Within HSE, substitutional Zn on the Mo site (Zn_Mo) in Mo2Ga2C in P63/mmc (1 in 16) (remark: doubtful) is found to have a substitution energy of 1.6 eV.

ordered NbW0.2Mo0.8 in P4/mmm was studied in GGA-PBEsol, where its volume equals 16 Å³/atom.

Within HSE, a neutral Se interstitial (Se_i) in Be2Zn3SSe4 in I-4m2 (50-atom cell, from the pure elements) is found to have a formation energy of 2.0 eV.

Substitutional Si on the Ga site (Si_Ga) (next to 2 As, 1 P and 1 Sb) in Ga6PAs3Sb2 in C2 (1 in 24) was studied in r²SCAN, where its lattice constant a equals 5.798 Å, its lattice constant b equals 17.36 Å, its lattice constant c equals 5.793 Å, its mean distance from the doped site to its 4 nearest neighbours equals 2.441 Å and its change in volume per atom equals 0.450 %.

A neutral Ag vacancy (V_Ag) (site 3 of 3) in Pt7Ag5 in C2/m (36-atom cell, Ag-rich) was studied in AM05 (remark: doubtful: it includes the strain energy of another functional's geometry), where its formation energy equals 1.5 eV.

A neutral Rb vacancy (V_Rb) (next to 1 Au and 5 I) in Rb3AuI2 in I4/mmm (30-atom cell) was studied in r²SCAN, where its mean outward shift of the defect site's first shell of neighbours equals 0.123 Å and its largest shift of a host atom equals 0.210 Å.

Within GGA-PBEsol, Co4PtNi2 in R3m is found to have a formation energy of 0.1 eV/atom.

Within optPBE-vdW, a neutral Rh vacancy (V_Rh) (site 2 of 3) in Rh3Cu in C2/m (32-atom cell) is found to have a density of states within about 0.4 eV of the Fermi level of 1.476 states/eV per atom.

Within r²SCAN, Be2Ge2PAs3 in C2 is found to have a volume of 19 Å³/atom.

A 2D slab of CuC2NH2Br was studied in LDA, where its ionization potential equals 4.7 eV.

Within r²SCAN, a Li2Ba2ZrS5(010) slab in C2/m (8.0 Å film) is found to have an electron affinity of 2.6 eV.

Within LDA, a neutral Si vacancy (V_Si) (site 5 of 5) in Ge4Si7C in R3 (24-atom cell, from the pure elements) (remark: doubtful: it includes the strain energy of another functional's geometry) is found to have a formation energy of 1.9 eV.

Sc2C3N6 in R32 was studied in r²SCAN, where its hole mass (harmonic mean over directions) equals 0.920 m_e, its shear modulus (Hill average) equals 33.61 GPa, its Young's modulus (Hill average) equals 90.31 GPa, its elastic constant C11 equals 100.2 GPa, its elastic constant C12 equals 54.88 GPa and its elastic constant C13 equals 92.46 GPa.

Within r²SCAN, ordered Cs0.25K0.75Au in Im-3m is found to have a volume of 33 Å³/atom.

Within BEEF-vdW, an YFe4Sn6(001) slab in I-42m (14.1 Å film) is found to have a density of states within about 0.2 eV of the Fermi level of 0.712 states/eV per atom, a spin polarisation near the Fermi level of -24.41 % and a largest spin moment on one atom of 2.437 μB.

A neutral Zr vacancy (V_Zr) (site 2 of 3) in Zr5P2Se4 in C2/m (33-atom cell, from the pure elements) was studied in rev-vdW-DF2 (remark: doubtful: it includes the strain energy of another functional's geometry), where its formation energy equals 2.3 eV.